Calculated properties

[r2SCAN-D4//ωB97X-D3(BJ)] gas-phase bond fission of InFCl yielding InCl + F (remark: not checked against measurements): bond dissociation energy (BDE) at 0 K = 2.89 eV
[r2SCAN-D4//ωB97X-D3(BJ)] gas-phase dissociation Pt(MeCp) → Pt + MeCp (remark: not checked against measurements; a ground state's spin is unsure): bond dissociation energy (BDE) at 0 K = 2.91 eV
[CCSD(T)//ωB97X-D3(BJ)] Co–OAc bond cleavage in gas-phase Co(OAc) (remark: not checked against measurements; spin-contaminated): bond dissociation energy (BDE) at 0 K = 4.03 eV
[CCSD(T)//ωB97X-D3(BJ)] gas-phase homolysis Ca(C3H5) → Ca + C3H5• (allyl) (remark: not checked against measurements): bond dissociation energy (BDE) at 0 K = 1.53 eV
[ωB97M-V//ωB97X-D3(BJ)] gas-phase dissociation Co(C2Me2)(CO)(NO) → Co(C2Me2)(NO) + CO, C2Me2: 2-butyne (remark: not checked against measurements; far from the other functionals; spin-contaminated): bond dissociation energy (BDE) at 0 K = 1.08 eV
[PBE0-D3(BJ)//ωB97X-D3(BJ)] gas-phase bond fission of WClBr2 yielding WBr2 + Cl (remark: not checked against measurements): bond dissociation energy (BDE) at 0 K = 4.42 eV
[B2GP-PLYP-D3(BJ)//ωB97X-D3(BJ)] gas-phase dissociation nPrCHO → CH3CH2CH2CO + H, parent molecule: butanal (remark: not checked against measurements): bond dissociation energy (BDE) at 0 K = 3.65 eV
[CCSD(T)//ωB97X-D3(BJ)] gas-phase bond fission of C2H yielding CH + C, parent molecule: ethynyl radical (remark: not checked against measurements): bond dissociation energy (BDE) at 0 K = 7.51 eV
[CCSD(T)//ωB97X-D3(BJ)] gas-phase dissociation NEt → CH3CHN + H, parent molecule: ethylnitrene (remark: not checked against measurements): bond dissociation energy (BDE) at 0 K = 1.25 eV
[ωB97M-V//ωB97X-D3(BJ)] the gas-phase dissociation TeMe(SiH3) → Te(SiH3) + CH3 (remark: not checked against measurements): bond dissociation energy (BDE) at 0 K = 2.17 eV
[CCSD(T)//ωB97X-D3(BJ)] gas-phase InCl(OH)2 fragmentation yielding InCl(OH) and OH (remark: not checked against measurements): bond dissociation energy (BDE) at 0 K = 3.59 eV
[CCSD(T)//ωB97X-D3(BJ)] gas-phase bond fission of AsH2Br yielding AsHBr + H (remark: not checked against measurements): bond dissociation energy (BDE) at 0 K = 2.94 eV
[CCSD(T)//ωB97X-D3(BJ)] gas-phase dissociation BH(NEtMe) → B(NEtMe) + H (remark: not checked against measurements): bond dissociation energy (BDE) at 0 K = 2.90 eV
[PBE0-D3(BJ)//ωB97X-D3(BJ)] gas-phase dissociation Si(NHtBu) → Si + NHtBu (remark: not checked against measurements): bond dissociation energy (BDE) at 0 K = 4.14 eV
[ωB97M-V//ωB97X-D3(BJ)] gas-phase C2H5I fragmentation yielding CH2I and CH3, parent molecule: iodoethane (remark: not checked against measurements): bond dissociation energy (BDE) at 0 K = 3.82 eV
[PBE0-D3(BJ)//ωB97X-D3(BJ)] the gas-phase dissociation GeFBr3 → GeBr3 + F (remark: not checked against measurements): bond dissociation energy (BDE) at 0 K = 4.75 eV
[PBE0-D3(BJ)//ωB97X-D3(BJ)] the gas-phase dissociation AsO2I → AsO2 + I (remark: not checked against measurements): bond dissociation energy (BDE) at 0 K = 1.60 eV
[PBE0-D3(BJ)//ωB97X-D3(BJ)] gas-phase bond fission of SiF3 yielding SiF2 + F (remark: not checked against measurements): bond dissociation energy (BDE) at 0 K = 4.51 eV
[CCSD(T)//ωB97X-D3(BJ)] gas-phase dissociation Hf(NEt2) → Hf + NEt2 (remark: not checked against measurements; an atom's spin-orbit lowering may be too small): bond dissociation energy (BDE) at 0 K = 3.99 eV
[CCSD(T)//ωB97X-D3(BJ)] Ru–CO bond cleavage in gas-phase Ru(CO) (remark: not checked against measurements; an atom's spin-orbit lowering may be too small): bond dissociation energy (BDE) at 0 K = 1.92 eV
[ωB97M-V//ωB97X-D3(BJ)] the gas-phase dissociation IrO2I2 → IrO2I + I (remark: not checked against measurements): bond dissociation energy (BDE) at 0 K = 0.42 eV
[ωB97M-V//ωB97X-D3(BJ)] the gas-phase dissociation La(NH2)2 → La(NH2) + NH2 (remark: not checked against measurements): bond dissociation energy (BDE) at 0 K = 3.79 eV
[r2SCAN-D4//ωB97X-D3(BJ)] gas-phase bond fission of RuI(CO)4 yielding Ru(CO)4 + I (remark: not checked against measurements): bond dissociation energy (BDE) at 0 K = 1.98 eV
[CCSD(T)//ωB97X-D3(BJ)] gas-phase dissociation Te(OH)(OEt) → Te(OH) + OEt (remark: not checked against measurements; a structure keeps a stray imaginary mode): bond dissociation energy (BDE) at 0 K = 2.46 eV